{"formula": "Pa3Fr4Si4O17", "sg": "C2/m", "xc": "DFT-r2SCAN", "nearest-neighbour Si–O distance [Å]": 1.63, "nearest-neighbour Pa–O distance [Å]": 2.09, "nearest-neighbour Fr–O distance [Å]": 3.03}
{"formula": "CrTe2F", "sg": "R-3m", "xc": "r2SCAN+rVV10", "nearest-neighbour Te–F distance [Å]": 2.27, "nearest-neighbour Cr–Te distance [Å]": 2.71}
{"formula": "LaPtSnSi (lanthanum platinum tin silicide)", "sg": "P21/m", "xc": "DFT-r2SCAN", "nearest-neighbour Pt–Si distance [Å]": 2.45, "nearest-neighbour Pt–Sn distance [Å]": 2.69, "nearest-neighbour La–Si distance [Å]": 3.23}
{"formula": "Tl3POS3", "sg": "P63", "xc": "r2SCAN+rVV10", "nearest-neighbour P–O distance [Å]": 1.54, "nearest-neighbour P–S distance [Å]": 2.05, "nearest-neighbour Tl–O distance [Å]": 2.73}